Simulation summary

Pd7Au6Sn3 (P4/mmm); HSEsol; N(E) within ~0.4 eV of E_F: 0.295 states/eV per atom
monoclinic NaAlP2Se6 (C2), ultrathin sheet, layer count 3; r2SCAN+D3(BJ); CBM depth below vacuum: 3.86 eV
orthorhombic Ba2HgSbBi(100) (Cmc2_1), 9.8-Å-thick slab; r2SCAN; mean nearest-neighbour distance: 3.081 Å; film thickness measured between the outermost atomic centers: 8.425 Å; shortest interatomic distance: 2.720 Å
Zr3Ta2C5, (100) film, about 14 Å thick ({211} on the underlying cubic axes), with Mo for the outermost Ta; HISS; N(E) within ~0.2 eV of E_F: 0.241 states/eV per atom
RbSb (P212121), (001) surface, 12.7 Å film; SevenNet-l3i5 (machine-learned potential); surface energy γ: 0.07 J m-2
orthorhombic chromium tetraboride (Immm); PBEsol; θ_D^el: 1327 K
perovskite Ti3AlC, substitutional tantalum impurity at the titanium site (Ta_{Ti}), 1-in-24 replacement; HSE06; N(E) within ~0.4 eV of E_F: 0.459 states/eV per atom
tetragonal TaNi6Al (P4/mmm); r2SCAN; volume: 11.5 Å³ per atom
tetragonal CaInAs(110) (P4/nmm), 11.7-Å-thick slab; LDA (remark: doubtful: it includes the strain energy of another functional's geometry); surface energy γ: 0.52 J m-2
monoclinic VFe2S4 (Cm); PET-OMat-S (machine-learned potential); V3S4–Fe3S4 mixing energy (C2/m endmembers as reference): -22.93 meV atom⁻¹
monoclinic Nb4Rh5As5 (C2), substitutional iron impurity at the rhodium site (Fe_{Rh}) (7-fold site), 1-in-10 replacement; LDA+U; net spin magnetisation per cell: 1 Bohr magnetons; max. atomic spin moment m_s: 1.815 Bohr magnetons
Hf2ZrC2N (P-3m1); r2SCAN; volume: 12.4 Å³ per atom